Calculated properties

[r2SCANh] WSeTe in P-3m1, P-3m1 configuration, 0% heteroatomic pairs (remark: doubtful: it includes the strain energy of another functional's geometry): energy measured from that of the P-6m2 ordering with an unlike-pair fraction of 0% = 0.062 meV atom⁻¹
[PBE+D3(BJ)] TiSSe in P-6m2, P-6m2 configuration, 50% heteroatomic pairs: energy measured from that of the P-6m2 ordering with an unlike-pair fraction of 0% = -7.835 meV atom⁻¹
[PET-OMAD-S+D3(BJ) (machine-learned potential)] WSSe in P-3m1: energy measured from that of the P-6m2 ordering with an unlike-pair fraction of 0% = -0.509 meV atom⁻¹